Simulation summary

r2SCAN+rVV10 predicts that rock salt Al0.75Sc0.25N with Lu on 8.33% of the cation sites (stress-free, one quasi-random Al32Sc12Lu4N48 cell) has an average effective coordination number of N of 5.7 and an average bond length of N of 2.104 Å.

r2SCAN+rVV10 predicts that wurtzite Al0.83Sc0.17N alloyed with In at 2.08% of the cation sites (cell and ions relaxed to zero stress, single Al39Sc8InN48 SQS cell) has an average effective coordination number of N of 3.9 and an average bond length of N of 1.919 Å.

r2SCAN+rVV10 predicts that wurtzite-structure AlN containing 8.33 at.% magnesium and 8.33 at.% titanium relative to total cations ((0001) film, in-plane biaxial strain +1%, a single quasi-random Al40Mg4Ti4N48 configuration) has an average effective coordination number of N of 3.9 and an average bond length of N of 1.910 Å.

r2SCAN+rVV10 predicts that a rocksalt (RS) Al0.75Sc0.25N supercell with 12.5 substitutional Mg atoms per 100 cation sites and 4.17 compensating vacancies per 100 N sites (cell and ions relaxed to zero stress, single Al30Sc12Mg6N46 SQS cell) has an average effective coordination number of N of 5.6 and an average bond length of N of 2.079 Å.

r2SCAN+rVV10 predicts that wurtzite Al0.67Sc0.33N alloyed with Lu at 2.08% of the cation sites (cell and ions relaxed to zero stress, single Al31Sc16LuN48 SQS cell) has an average effective coordination number of N of 3.8 and an average bond length of N of 1.952 Å.

r2SCAN+rVV10 predicts that N-doped antipolar Pbca Hf0.5Zr0.5O2 (6.25% of anion sites) with charge-compensating vacancies on 3.12% of the O sites (cell and ions relaxed to zero stress, single Hf16Zr16O58N4 SQS cell) has an average effective coordination number of N of 3.7 and an average bond length of N of 2.158 Å.

r2SCAN+rVV10 gives wurtzite GaN with Ca on 16.7% of the cation sites and Hf on 16.7% of the cation sites ((0001) film at -2% biaxial strain, one quasi-random Ga32Ca8Hf8N48 cell) an average effective coordination number of N of 3.6 and an average bond length of N of 1.980 Å.

r2SCAN+rVV10 predicts that layered hexagonal Al0.67Sc0.33N (layers constrained to be planar) co-doped with 8.33% Mg on the cation sublattice and 8.33% O on the anion sublattice (cell and ions relaxed to zero stress, single Al28Sc16Mg4N44O4 SQS cell) has an average effective coordination number of N of 4.6, an average bond length of N of 2.016 Å, an average effective coordination number of O of 4.4 and an average bond length of O of 2.075 Å.

r2SCAN+rVV10 predicts that layered hexagonal (held flat) AlN with Zn on 12.5% of the cation sites and Mo on 4.17% of the cation sites (stress-free, one quasi-random Al40Zn6Mo2N48 cell) has an average effective coordination number of N of 4.4 and an average bond length of N of 1.949 Å.

r2SCAN+rVV10 gives cubic zinc-blende GaN with 4.17% of the cations substituted by Zn and 4.17% by Hf (cell and ions relaxed to zero stress, single Ga44Zn2Hf2N48 SQS cell) an average effective coordination number of N of 4.0 and an average bond length of N of 1.952 Å.

r2SCAN+rVV10 gives Mg-Zr co-doped h-BN-like GaN (4.17% Mg, 4.17% Zr of cation sites), constrained to be planar (cell and ions relaxed to zero stress, single Ga44Mg2Zr2N48 SQS cell) an average effective coordination number of N of 3.6 and an average bond length of N of 1.955 Å.

r2SCAN+rVV10 gives wurtzite-structure AlN containing 8.33 at.% magnesium and 8.33 at.% zirconium relative to total cations ((0001) film, in-plane biaxial strain -2%, a single quasi-random Al40Mg4Zr4N48 configuration) an average effective coordination number of N of 3.9 and an average bond length of N of 1.897 Å.

r2SCAN+rVV10 predicts that Ca-Ti co-doped h-BN-like GaN (16.7% Ca, 16.7% Ti of cation sites), constrained to be planar (cell and ions relaxed to zero stress, single Ga32Ca8Ti8N48 SQS cell) has an average effective coordination number of N of 3.7 and an average bond length of N of 2.003 Å.

r2SCAN+rVV10 predicts that Ga-doped rocksalt Al0.83Sc0.17N with 8.33% of the cation sites substituted (cell and ions relaxed to zero stress, single Al36Sc8Ga4N48 SQS cell) has an average effective coordination number of N of 5.9 and an average bond length of N of 2.063 Å.

r2SCAN+rVV10 gives Li/Nb co-doped rocksalt GaN with 8.33% Li and 8.33% Nb on the cation sites (cell and ions relaxed to zero stress, single Ga40Li4Nb4N48 SQS cell) an average effective coordination number of N of 5.8 and an average bond length of N of 2.108 Å.

r2SCAN+rVV10 predicts that a rocksalt (RS) Al0.75Sc0.25N supercell with 18.8 substitutional Be atoms per 100 cation sites and 6.25 compensating vacancies per 100 N sites (cell and ions relaxed to zero stress, single Al27Sc12Be9N45 SQS cell) has an average effective coordination number of N of 4.8 and an average bond length of N of 1.984 Å.